{"compound": "non-crystalline InGaZnO₄ formed by cooling at 270 kelvin per picosecond", "system": "hydroxyl's O at interstitial H (charge +1)", "method": "r2SCAN with a full core hole", "remark": "such values missed their lab check; a learned potential made the glass; some sites include a lasting rearrangement of the glass", "onset of the O K-edge absorption (where the cross-section reaches 0.25 Mb, with 1 eV broadening, calibrated to ZnO's measured peak, mean over 16 sites) [eV]": 533.56, "onset of the O K-edge absorption (where the cross-section reaches 0.25 Mb, with 1 eV broadening, calibrated to ZnO's measured peak, lowest of 16 sites) [eV]": 532.70, "onset of the O K-edge absorption (where the cross-section reaches 0.25 Mb, with 1 eV broadening, calibrated to ZnO's measured peak, highest of 16 sites) [eV]": 534.27, "scatter (1σ) of the onset of the O K-edge absorption (over 16 sites) [eV]": 0.42, "onset of the O K-edge absorption (where the cross-section reaches 0.25 Mb, with 1 eV broadening, calibrated to ZnO's measured peak, mean over the 3 sites where it's bonded to 2 In and 1 Zn) [eV]": 533.32, "onset of the O K-edge absorption (where the cross-section reaches 0.25 Mb, with 1 eV broadening, calibrated to ZnO's measured peak, mean over the 3 sites where it's bonded to 1 In and 1 Ga) [eV]": 533.57}